Computed values

With HSE06, we obtain for an O vacancy with added F near the interface of amorphous Al2O3 on amorphous SiO2 (0.5 Å into the amorphous Al2O3 from interface 2) (remark: one site in one model) a net spin moment (charge state +1) of 0.00 μB, a length of the F atom's shortest bond, to Al (charge state +1) of 1.771 Å and an intrinsic atomic orbital (IAO) charge of the F atom (charge state +1) of -0.48 e.